Calculated properties

r2SCAN+rVV10 gives C7H3AgN2O6 (space group P21/c) an average Bader charge of Ag of 0.73 e, an average Bader charge of C of 0.34 e, an average Bader charge of O of -0.73 e, an average Bader charge of N of 0.38 e and an average Bader charge of H of 0.17 e.
DFT (r2SCAN) gives Am₃GaO₆ (space group Cmc2₁, orthorhombic) an absolute local spin moment on Am including SOC of 5.20 μB and a net spin moment with SOC of 17.54 μB per formula unit.
hybrid DFT (HSE06) gives CaCuF₆Rh (space group P4₂nm, tetragonal) a theoretical band gap E_g of 1.70 eV.
DFT (r2SCAN) gives Cr6AlSn (space group R-3) a DOS at E_F of 0.53 per eV per atom.
DFT (r2SCAN) predicts that FeHf₂Ni₉ (space group P4/mmm, tetragonal) has an absolute local spin moment on Fe including SOC of 3.32 μB and a net spin moment with SOC of 5.42 μB per formula unit.
r2SCAN+U+rVV10 predicts that Br₄CsFeRb (space group P-1, triclinic) has a m*_DOS (electrons) of 22 m₀, a conduction-band effective DOS at 300 K of 2.6e+21 cm⁻³, a separation between the lowest conduction band and the next one of the same spin of 0.00 eV, a hole effective mass of 49 m₀, a hole DOS mass m_dh of 15 m₀ and a 300 K effective density of valence-band states N_V of 1.4e+21 cm⁻³.
DFT (r2SCAN) predicts that HfMnRuTi (space group F-43m, cubic) has a shortest Hf–Mn distance of 2.71 angstrom, a shortest Hf–Ru distance of 2.71 angstrom and a shortest Ti–Mn distance of 2.71 angstrom.
r2SCAN+rVV10 shifted to the HSE06 gap gives C₁₆H₁₉BrO₃ (space group P-1, triclinic) a photon energy hν at the 1 per micron onset of direct absorption of 4.60 eV, a theoretical absorption edge offset above E_g of 0.12 eV, a photon energy hν at the 10 per micron onset of direct absorption of 4.67 eV, an optical absorption coefficient for vertical transitions at a wavelength of 589 nm of 0.00 per μm and a maximum theoretical PV efficiency for a 0.5-micrometer-thick absorber (direct absorption only) of 0.0 %.